Computed values

With r²SCAN, we obtain for neutral Sb_Al (next to 1 P and 3 Sb) in Al5P2Sb3 (space group Imm2) (periodic cell with 30 atoms) a mean outward NN displacement Δr around the defect of 0.250 Å and a maximum displacement of a host atom from its unrelaxed position of 0.415 Å. Calculations on a (001) film of BaMgS2 (about 9 Å thick (on the ordered crystal's own axes), with Ca for the outermost Ba) with HISS yield a calculated bandgap of 3.64 eV. With N12, we obtain for a (10-10) slab of RhIn2 (space group P-62m) (film thickness 6.4 Å) (remark: doubtful) a N(E) within ~0.2 eV of EF of 0.732 states/eV per atom. Calculations on a (10-11) slab of Cr2Pd2C (space group R-3m) (film thickness 4.8 Å) with r²SCAN (remark: doubtful: the reference from which the result counts may be unsound) yield a surface energy γ of 1.52 J/m². With EV93, we obtain for a (010) slab of Pd8GaTe2 (space group P-1) (film thickness 12.0 Å) a WF of 3.99 eV. Calculations on Cl substituting for O in CaLa2O4 (space group Fd-3m) (1 in 16) with LDA (remark: doubtful: the moment doesn't fit the electron count, so bands are partly filled on this k-mesh) yield a total magnetization of the cell of 0.879 μ_B and a largest local magnetic moment (spin contribution) of 0.228 μ_B. With r²SCAN, we obtain for neutral V_Sn (next to 6 Te) in Pb4Sn2S3Te3 (space group P3m1) (periodic cell with 48 atoms) a mean outward NN displacement Δr around the defect of -0.059 Å and a maximum displacement of a host atom from its unrelaxed position of 0.304 Å. Calculations on Ag2SbAsSe2 (space group Pmn21) with GGA-PBEsol yield a reflectivity R(λ = 589 nm) of 38.70 %, an absorption index k at 589 nm of 1.618, an index of refraction at 193 nm of 1.821 and an absorption index k at 193 nm of 1.944.